At the r²SCAN level, Sc₃CoAg₂ in #65 shows an electric field gradient V_zz at Co of -0.54 ×10²¹ V/m², a η of the EFG at Co of 0.49, a size of the Co NMR quadrupolar coupling C_Q of 5.43 MHz and a highest ν_NQR(Co) of 1.14 MHz. According to r²SCAN, TiMoAl₆ in #123 has an electric field gradient V_zz at Ti of -2.55 ×10²¹ V/m², a η of the EFG at Ti of 0.00, a size of the Ti NMR quadrupolar coupling C_Q of 15.2 MHz, a highest ν_NQR(Ti) of 3.26 MHz, an electric field gradient V_zz at Mo of -14.4 ×10²¹ V/m² and a η of the EFG at Mo of 0.00.